Simulation summary

WCs2F7 in Pnma; r²SCAN+U; bulk modulus B 17 GPa
Pd5ScTe in P4/mmm; r2SCAN; bulk modulus B 136 GPa
ZrSnSe4 in Imm2; r²SCAN+rVV10; bulk modulus B 29 GPa
Pt3BaSi in P4mm; r2SCAN; bulk modulus B 127 GPa
Cu2YTe3 in C2/m; PBEsol; bulk modulus B 36 GPa
LaNi4(AsO3)(AsO5)(AsO4) in P1; r²SCAN+U+rVV10; bulk modulus B 86 GPa
Zn2AgBO4 in I-42m; r²SCAN+rVV10; bulk modulus B 169 GPa
Th2CeB6C3 in R-3m; r2SCAN; bulk modulus B 168 GPa
Fe(N2H5)2(SO4)2 (iron(II) hydrazinium sulfate) in P-1; r²SCAN+rVV10; bulk modulus B 45 GPa
InCdZr2 in Cmmm; r2SCAN; bulk modulus B 99 GPa
Hf16FeZn15O48 in P1; r2SCAN; bulk modulus B 199 GPa
GaNiGe in F-43m; r2SCAN; bulk modulus B 120 GPa
Rh2LiAs in Fm-3m; r2SCAN; bulk modulus B 183 GPa
Nb2FeMg2O8 in C2/c; r2SCAN; bulk modulus B 153 GPa
GaZn3Sr4 in Pmm2; r2SCAN; bulk modulus B 28 GPa
Mg6GeO8 in Fm-3m; r²SCAN+rVV10; bulk modulus B 154 GPa
Ho3AlC3 in Pnma; r²SCAN+D4; bulk modulus B 126 GPa
Zr5MnBa24O36 in P-3; r2SCAN; bulk modulus B 82 GPa
HgCu2SiTeS3 in Cm; r2SCAN; bulk modulus B 69 GPa
AuNa2Sb2 in C2/m; r²SCAN+rVV10; bulk modulus B 40 GPa
PtZr3N in Cmcm; r2SCAN; bulk modulus B 179 GPa
Dy2Ga2Al in C2/m; r2SCAN; bulk modulus B 80 GPa
Pd6CuZn2 in P42/mnm; r2SCAN; bulk modulus B 170 GPa
ZnRhCa4 in C2/c; r2SCAN; bulk modulus B 29 GPa